DFT results

Formula  Case  Theory  Remark  Result
reaction HCl* → Cl* + H* on Si-terminated IrSi(011) (axes b < a < c) precovered with 8.9 Cl per nm²  slab cell with a surface area of 1.57 nm²  r2SCAN+rVV10//rev-vdW-DF2  the same calculation in rev-vdW-DF2 missed its lab check on clean surfaces' barriers  E$_{TS}$ − E$_{IS}$, with the adsorbed reactant as initial state 0.03 eV; E$_{a}$,rev (from separately adsorbed products) 1.03 eV; change in apparent activation energy relative to the clean surface, both measured from the gas phase 0.15 eV
Ru at the Σ5 (001) twist grain boundary in fcc Ir  substituting for Ir, 2.71 solute atoms per nm²  PBEsol + spin-orbit coupling + Landauer transport  the same calculation in r2SCAN missed its lab check on pure metals' clean boundaries; may not be converged  added area-specific resistance vs. the undoped boundary 0.024 fΩ m²; Sharvin-corrected specific resistance 0.636 fΩ m²; mean reflection coefficient for electrons 55.0 %; ballistic Landauer conductance per unit area 0.8648 ×10¹⁵ S/m²
pristine Ta(110) surface  reaction Ti(NMe2)4 → Ti(NMe2)3* + NMe2* (dissociative adsorption), in-plane supercell area 1.23 nm²  rev-vdW-DF2//r2SCAN+rVV10  not checked against measurements  reaction energy relative to the separated reactants, product at the best site found -3.21 eV
aqueous cleavage of the Si-Si bond of SiH(OH)-SiH2 in the ring SiH(OH)(SiH2)5 (a cluster model of amorphous silicon) by water  extra explicit H2O: 3, medium: pure water, mechanism: direct with no adduct  LC-ωPBE-D3(BJ)/SMD//B3LYP-D4  this method missed its lab check  ΔG$_{RC}$ relative to isolated reactants (T = 25 °C) 11.2 kJ/mol; Gibbs free energy of TS1 (Si–O formation, Si–Si cleavage and H transfer) relative to the separated reactants at 25 °C 106.7 kJ/mol; relative Gibbs energy ΔG of the intermediate (bond cleaved, incoming group bound to the central atom, 25 °C, separated reactants as zero) 92.9 kJ/mol; free energy at 25 °C of the second activated complex (2 hydrogen transfers) relative to the sum of the individual reactant free energies 90.3 kJ/mol; free energy of the product complex with respect to the isolated reactants at 25 °C -64.7 kJ/mol
CH$_{3}$CH$_{2}$OH(ad) on a Mo(110) slab preloaded with 2.3 acac ligands per nm²  1.75 nm² cell, acac: acetylacetonate  RPBE//rev-vdW-DF2  the same calculation in rev-vdW-DF2 missed its lab check on clean surfaces; the layer has a lower arrangement that the search missed; the clean surface's cell may differ in width  change in E$_{ads}$ with respect to the pristine surface (positive = less strongly bound) 0.32 eV
gas-phase reaction TaF5(NCMe) → TaF5 + MeCN  NCMe: acetonitrile  a collision-limit estimate on ωB97M-V//PBE0-D3(BJ)  not checked against measurements  maximum possible log10 k∞ at 200 °C, k∞ in s⁻¹ 7.0; maximum possible log10 k∞ at 300 °C, k∞ in s⁻¹ 8.8; maximum possible log10 k∞ at 400 °C, k∞ in s⁻¹ 10.0
the gas-phase abstraction Cu(dmap)2 + H → Cu(CH3N(CH3)CH2C(CH3)O)(dmap) + H2  dmap: 1-dimethylamino-2-propoxide  ωB97X-D3(BJ)  -  ΔS of reaction at 1 bar and 298 K 33.4 J/(mol K); zero-point energy difference (products minus reactants) -9.9 kJ/mol
interstitial O near the a-ZrO$_{2}$/a-Al$_{2}$O$_{3}$ interface  a-Al$_{2}$O$_{3}$ side, 5.5 Å from interface 1, nearest neighbors 2 Al and 1 O (q = 0), 4 Al (q = -2)  HISS  one site in one model; a metastable level in HSE06; includes a wider rearrangement of the stack; not converged with the cell's size; the same calculation in HSE06 missed its lab check  trap energy E$_{T}$ − E$_{V}$ for the 0/-1 transition, with respect to the a-ZrO$_{2}$ valence band 2.41 eV